{"compound": "Sc5O7", "space_group": "C2/m, No. 12", "method": "r²SCAN", "elongation of the equilibrium shape": 1.04, "flatness of the equilibrium shape": 1.091, "share of the equilibrium shape on its main form of face [%]": 34, "mean surface energy of the equilibrium shape [J/m²]": 1.34, "formation energy of a 5 nm particle [eV per atom]": -3.572, "sphericity of the equilibrium shape": 0.91}
{"compound": "TaGe2", "space_group": "P6222", "method": "r²SCAN", "elongation of the equilibrium shape": 1.12, "flatness of the equilibrium shape": 1, "share of the equilibrium shape on its main form of face [%]": 48, "mean surface energy of the equilibrium shape [J/m²]": 1.49, "formation energy of a 5 nm particle [eV per atom]": -0.010, "sphericity of the equilibrium shape": 0.96}
{"compound": "Si2Te", "space_group": "Cmcm", "method": "r2SCAN+rVV10", "elongation of the equilibrium shape": 1.26, "flatness of the equilibrium shape": 3.73, "share of the equilibrium shape on its main form of face [%]": 69, "mean surface energy of the equilibrium shape [J/m²]": 0.353, "formation energy of a 5 nm particle [eV per atom]": 0.104, "sphericity of the equilibrium shape": 0.66}
{"compound": "Sr2SiTe2S2", "space_group": "P21/m, No. 11", "method": "r2SCAN+rVV10", "elongation of the equilibrium shape": 1.03, "flatness of the equilibrium shape": 1.268, "share of the equilibrium shape on its main form of face [%]": 36, "mean surface energy of the equilibrium shape [J/m²]": 0.41, "formation energy of a 5 nm particle [eV per atom]": -1.432, "sphericity of the equilibrium shape": 0.87}
{"compound": "Rh7Bi4S4", "space_group": "C2/m", "method": "r2SCAN+rVV10", "elongation of the equilibrium shape": 1.07, "flatness of the equilibrium shape": 1.394, "share of the equilibrium shape on its main form of face [%]": 19, "mean surface energy of the equilibrium shape [J/m²]": 0.95, "formation energy of a 5 nm particle [eV per atom]": -0.262, "sphericity of the equilibrium shape": 0.93}
{"compound": "Bi4Sc5Te", "space_group": "I4/m, No. 87", "method": "r2SCAN+rVV10", "elongation of the equilibrium shape": 1, "flatness of the equilibrium shape": 1.003, "mean surface energy of the equilibrium shape [J/m²]": 0.62, "formation energy of a 5 nm particle [eV per atom]": -0.809, "sphericity of the equilibrium shape": 0.81}
{"compound": "CaNi4Zn", "space_group": "P-6m2", "method": "r2SCAN+rVV10", "elongation of the equilibrium shape": 1.14, "flatness of the equilibrium shape": 1, "share of the equilibrium shape on its main form of face [%]": 29, "mean surface energy of the equilibrium shape [J/m²]": 1.852, "formation energy of a 5 nm particle [eV per atom]": 0.042, "sphericity of the equilibrium shape": 0.97}
{"compound": "CoCa4O6", "space_group": "R-3c, No. 167", "method": "r²SCAN", "elongation of the equilibrium shape": 1.395, "flatness of the equilibrium shape": 1, "share of the equilibrium shape on its main form of face [%]": 42, "mean surface energy of the equilibrium shape [J/m²]": 1.19, "formation energy of a 5 nm particle [eV per atom]": -2.559, "sphericity of the equilibrium shape": 0.94}
{"compound": "Ruddlesden–Popper Ta2SrK2O7", "method": "r2SCAN+rVV10", "elongation of the equilibrium shape": 1, "flatness of the equilibrium shape": 2.99, "share of the equilibrium shape on its main form of face [%]": 62, "mean surface energy of the equilibrium shape [J/m²]": 0.66, "formation energy of a 5 nm particle [eV per atom]": -2.967, "sphericity of the equilibrium shape": 0.73}
{"compound": "Ir3Hf2Ca", "space_group": "P4/mmm, No. 123", "method": "r²SCAN", "elongation of the equilibrium shape": 1, "flatness of the equilibrium shape": 1.46, "share of the equilibrium shape on its main form of face [%]": 28.1, "mean surface energy of the equilibrium shape [J/m²]": 1.57, "formation energy of a 5 nm particle [eV per atom]": -0.635, "sphericity of the equilibrium shape": 0.92}
{"compound": "YCrO3", "space_group": "Pnma", "method": "r²SCAN", "elongation of the equilibrium shape": 1.01, "flatness of the equilibrium shape": 1.037, "mean surface energy of the equilibrium shape [J/m²]": 1.74, "formation energy of a 5 nm particle [eV per atom]": -3.056}
{"compound": "MoHf4N4", "space_group": "I4/m, No. 87", "method": "r2SCAN+rVV10", "elongation of the equilibrium shape": 1.01, "flatness of the equilibrium shape": 1, "share of the equilibrium shape on its main form of face [%]": 58, "mean surface energy of the equilibrium shape [J/m²]": 2.23, "formation energy of a 5 nm particle [eV per atom]": -1.410, "sphericity of the equilibrium shape": 0.85}
{"compound": "V3Sb4", "space_group": "C2/m", "method": "r2SCAN+rVV10", "elongation of the equilibrium shape": 1.05, "flatness of the equilibrium shape": 1.09, "share of the equilibrium shape on its main form of face [%]": 26, "mean surface energy of the equilibrium shape [J/m²]": 1.166, "formation energy of a 5 nm particle [eV per atom]": -0.062, "sphericity of the equilibrium shape": 0.94}
{"compound": "MgZnS2", "space_group": "P-4m2", "method": "r2SCAN+rVV10", "elongation of the equilibrium shape": 1, "flatness of the equilibrium shape": 1.02, "share of the equilibrium shape on its main form of face [%]": 65, "mean surface energy of the equilibrium shape [J/m²]": 0.72, "formation energy of a 5 nm particle [eV per atom]": -1.166, "sphericity of the equilibrium shape": 0.91}
{"compound": "SnZn2GeP4", "space_group": "I-4, No. 82", "method": "r2SCAN+rVV10", "elongation of the equilibrium shape": 1.05, "flatness of the equilibrium shape": 1, "share of the equilibrium shape on its main form of face [%]": 24, "mean surface energy of the equilibrium shape [J/m²]": 1.04, "formation energy of a 5 nm particle [eV per atom]": -0.097, "sphericity of the equilibrium shape": 0.97}
{"compound": "α-Ta2C", "space_group": "P-3m1", "method": "r²SCAN", "elongation of the equilibrium shape": 1.01, "flatness of the equilibrium shape": 1, "share of the equilibrium shape on its main form of face [%]": 75, "mean surface energy of the equilibrium shape [J/m²]": 2.85, "formation energy of a 5 nm particle [eV per atom]": -0.363, "sphericity of the equilibrium shape": 0.88}
{"compound": "Y5Sn3", "space_group": "P63/mcm", "method": "r2SCAN+rVV10", "elongation of the equilibrium shape": 1, "flatness of the equilibrium shape": 1.18, "share of the equilibrium shape on its main form of face [%]": 36, "mean surface energy of the equilibrium shape [J/m²]": 1.288, "formation energy of a 5 nm particle [eV per atom]": -0.614, "sphericity of the equilibrium shape": 0.97}
{"compound": "thenardite (Na2SO4)", "method": "r²SCAN", "elongation of the equilibrium shape": 1.15, "flatness of the equilibrium shape": 1.24, "share of the equilibrium shape on its main form of face [%]": 70, "mean surface energy of the equilibrium shape [J/m²]": 0.38, "formation energy of a 5 nm particle [eV per atom]": -1.930, "sphericity of the equilibrium shape": 0.897}
{"compound": "BeIr5Sc2B2", "space_group": "P4/mbm, No. 127", "method": "r²SCAN", "elongation of the equilibrium shape": 1, "flatness of the equilibrium shape": 1.06, "share of the equilibrium shape on its main form of face [%]": 34, "mean surface energy of the equilibrium shape [J/m²]": 2.46, "formation energy of a 5 nm particle [eV per atom]": -0.643, "sphericity of the equilibrium shape": 0.96}
{"compound": "GaY", "space_group": "Cmcm, No. 63", "method": "r²SCAN", "elongation of the equilibrium shape": 1.05, "flatness of the equilibrium shape": 1.274, "share of the equilibrium shape on its main form of face [%]": 52, "mean surface energy of the equilibrium shape [J/m²]": 1.08, "formation energy of a 5 nm particle [eV per atom]": -0.546, "sphericity of the equilibrium shape": 0.88}
{"compound": "SnHfY", "space_group": "P4/nmm, No. 129", "method": "r²SCAN", "elongation of the equilibrium shape": 1, "flatness of the equilibrium shape": 1.68, "share of the equilibrium shape on its main form of face [%]": 41, "mean surface energy of the equilibrium shape [J/m²]": 1.10, "formation energy of a 5 nm particle [eV per atom]": -0.384, "sphericity of the equilibrium shape": 0.87}
{"compound": "PrGeBi", "space_group": "Cmcm, No. 63", "method": "r2SCAN+rVV10", "elongation of the equilibrium shape": 1.02, "flatness of the equilibrium shape": 1.15, "share of the equilibrium shape on its main form of face [%]": 23, "mean surface energy of the equilibrium shape [J/m²]": 0.88, "formation energy of a 5 nm particle [eV per atom]": -0.598, "sphericity of the equilibrium shape": 0.95}
{"compound": "chalcopyrite ZnGeSb2", "space_group": "I-42d, No. 122", "method": "r2SCAN+rVV10", "elongation of the equilibrium shape": 1, "flatness of the equilibrium shape": 1.029, "share of the equilibrium shape on its main form of face [%]": 21, "mean surface energy of the equilibrium shape [J/m²]": 0.72, "formation energy of a 5 nm particle [eV per atom]": 0.127, "sphericity of the equilibrium shape": 0.98}
{"compound": "Bi3Ga4As", "space_group": "P-43m, No. 215", "method": "r2SCAN+rVV10", "elongation of the equilibrium shape": 1, "flatness of the equilibrium shape": 1, "share of the equilibrium shape on its main form of face [%]": 93, "mean surface energy of the equilibrium shape [J/m²]": 0.544, "formation energy of a 5 nm particle [eV per atom]": 0.066, "sphericity of the equilibrium shape": 0.92}
{"compound": "MoTaCa2O6", "space_group": "P21/m, No. 11", "method": "r2SCAN+U+rVV10", "elongation of the equilibrium shape": 1.08, "flatness of the equilibrium shape": 1.06, "share of the equilibrium shape on its main form of face [%]": 22, "mean surface energy of the equilibrium shape [J/m²]": 1.71, "formation energy of a 5 nm particle [eV per atom]": -2.915, "sphericity of the equilibrium shape": 0.93}
{"compound": "GdCa2O3", "space_group": "P-3m1, No. 164", "method": "r2SCAN+rVV10", "elongation of the equilibrium shape": 1, "flatness of the equilibrium shape": 1.02, "mean surface energy of the equilibrium shape [J/m²]": 1.00, "formation energy of a 5 nm particle [eV per atom]": -3.059}
{"compound": "Rh3Mg2Sb", "space_group": "P-3m1, No. 164", "method": "r²SCAN", "elongation of the equilibrium shape": 1, "flatness of the equilibrium shape": 1.012, "share of the equilibrium shape on its main form of face [%]": 48, "mean surface energy of the equilibrium shape [J/m²]": 1.38, "formation energy of a 5 nm particle [eV per atom]": -0.466, "sphericity of the equilibrium shape": 0.92}
{"compound": "MoZrSi", "space_group": "Pnma, No. 62", "method": "r²SCAN", "elongation of the equilibrium shape": 1.01, "flatness of the equilibrium shape": 1.034, "share of the equilibrium shape on its main form of face [%]": 31, "mean surface energy of the equilibrium shape [J/m²]": 2.37, "formation energy of a 5 nm particle [eV per atom]": -0.446, "sphericity of the equilibrium shape": 0.95}
{"compound": "Sn2Fe", "space_group": "I4/mcm, No. 140", "method": "r²SCAN", "elongation of the equilibrium shape": 1, "flatness of the equilibrium shape": 1.126, "mean surface energy of the equilibrium shape [J/m²]": 0.77, "formation energy of a 5 nm particle [eV per atom]": 0.245, "sphericity of the equilibrium shape": 0.92}
{"compound": "TiIrGe", "space_group": "Pnma", "method": "r²SCAN", "elongation of the equilibrium shape": 1.03, "flatness of the equilibrium shape": 1.1, "share of the equilibrium shape on its main form of face [%]": 38.8, "mean surface energy of the equilibrium shape [J/m²]": 1.71, "formation energy of a 5 nm particle [eV per atom]": -0.569, "sphericity of the equilibrium shape": 0.94}
{"compound": "Tb2TeS", "space_group": "R3m, No. 160", "method": "r²SCAN", "elongation of the equilibrium shape": 1.01, "flatness of the equilibrium shape": 1, "share of the equilibrium shape on its main form of face [%]": 58, "mean surface energy of the equilibrium shape [J/m²]": 0.84, "formation energy of a 5 nm particle [eV per atom]": -1.787, "sphericity of the equilibrium shape": 0.91}
{"compound": "Tl7Hg5", "space_group": "C2/m, No. 12", "method": "r2SCAN+rVV10", "elongation of the equilibrium shape": 1.02, "flatness of the equilibrium shape": 1.04, "share of the equilibrium shape on its main form of face [%]": 29, "mean surface energy of the equilibrium shape [J/m²]": 0.469, "formation energy of a 5 nm particle [eV per atom]": 0.089}